Calculated properties

Crystal	System	Functional	Remark	Result
O vacancy in the near-interface region of SiO2 on polar-face 4H-SiC	5.6 Å into the amorphous SiO2 from interface 2, the C face, (000-1), of 4H-SiC against SiO2, total charge 0, reaction: Si-Si + H2 → Si-H + H-Si	r2SCAN+rVV10	one path at one site in one model; not checked against measurements	formation energy of the initial state from the neutral site and gas-phase H2 -0.07 eV; energy at the top of the minimum-energy path relative to the unreacted neutral site and isolated H2 2.38 eV; FS energy referenced to the separated reactants, neutral site and gas-phase H2 -0.50 eV
regular hafnium–oxygen bond near the interface of HfO2 on In-terminated InP(001)	3.0 Å into the amorphous HfO2 from interface 1, the upper cation-terminated (001) face of InP against HfO2, total charge 0, reaction: Hf-O + H2 → Hf-H + H-O	r2SCAN+rVV10	one path at one site in one model; the bonds that change differ from those named; not checked against measurements	formation energy of the initial state from the neutral site and gas-phase H2 0.25 eV; energy at the top of the minimum-energy path relative to the unreacted neutral site and isolated H2 0.77 eV; FS energy referenced to the separated reactants, neutral site and gas-phase H2 0.37 eV
an O vacancy near the interface of amorphous Al2O3 on amorphous InGa3Zn2O8	2.3 Å into the amorphous InGa3Zn2O8 from interface 2, total charge 0, reaction: the O vacancy + H2 → 2 H on its cations	RPBE	one path at one site in one model; only one step of a longer route, starting from an intermediate; not checked against measurements	formation energy of the initial state from the neutral site and gas-phase H2 1.30 eV; energy at the top of the minimum-energy path relative to the unreacted neutral site and isolated H2 1.86 eV
regular Si–N bond, near-interface, Si3N4 on Al0.25Ga0.75N polar faces	1.1 Å into the amorphous Si3N4 from interface 2, the N face, (000-1), of Al0.25Ga0.75N against Si3N4, total charge 0, reaction: Si-N + H2 → Si-H + H-N	RPBE	one path at one site in one model; the bonds that change differ from those named; not checked against measurements	formation energy of the initial state from the neutral site and gas-phase H2 0.51 eV; energy at the top of the minimum-energy path relative to the unreacted neutral site and isolated H2 3.02 eV; FS energy referenced to the separated reactants, neutral site and gas-phase H2 0.95 eV
regular Si–N bond in the interfacial region of Si4O5N2 on Si(001)	0.9 Å into the Si from interface 1, total charge 0, reaction: Si-N + H2 → Si-H + H-N	r2SCAN+rVV10	one path at one site in one model; not checked against measurements	formation energy of the initial state from the neutral site and gas-phase H2 1.50 eV; energy at the top of the minimum-energy path relative to the unreacted neutral site and isolated H2 2.95 eV; FS energy referenced to the separated reactants, neutral site and gas-phase H2 0.79 eV
an O vacancy near the interface of amorphous Al2O3 on monolayer WSe2	1.7 Å into the amorphous Al2O3 from interface 1, total charge 0, reaction: the O vacancy + H2 → 2 H on its cations	r2SCAN+rVV10	one path at one site in one model; may include a change elsewhere in the stack; not checked against measurements	formation energy of the initial state from the neutral site and gas-phase H2 0.35 eV; energy at the top of the minimum-energy path relative to the unreacted neutral site and isolated H2 1.29 eV; FS energy referenced to the separated reactants, neutral site and gas-phase H2 -0.52 eV
normal near-interface Hf-O bond in the o-HfO2(100) on a-SiO2 system	0.6 Å into the orthorhombic HfO2 from interface 1, total charge 0, reaction: Hf-O + H2 → Hf-H + H-O	r2SCAN+rVV10	one path at one site in one model; not checked against measurements	formation energy of the initial state from the neutral site and gas-phase H2 -0.02 eV; energy at the top of the minimum-energy path relative to the unreacted neutral site and isolated H2 1.68 eV; FS energy referenced to the separated reactants, neutral site and gas-phase H2 0.88 eV
near-interface Hf-O bond (regular, non-defective) in the HfO2/GaN(0001) stack	1.4 Å into the amorphous HfO2 from interface 1, the Ga face, (0001), of GaN against HfO2, total charge 0, reaction: among the atoms of Hf-O + H2, a step that breaks H-H and forms O-H, Hf-H and Hf-H	HISS	one path at one site in one model; not checked against measurements	formation energy of the initial state from the neutral site and gas-phase H2 1.25 eV; FS energy referenced to the separated reactants, neutral site and gas-phase H2 1.17 eV
oxygen vacancy near the interface between amorphous Al2O3 and SnO(001)	7.6 Å into the SnO from interface 1, total charge 0, reaction: the O vacancy + H2 → 2 H on its cations	HSE06+D3(BJ)	one path at one site in one model; not checked against measurements	formation energy of the initial state from the neutral site and gas-phase H2 1.08 eV; energy at the top of the minimum-energy path relative to the unreacted neutral site and isolated H2 1.34 eV; FS energy referenced to the separated reactants, neutral site and gas-phase H2 0.35 eV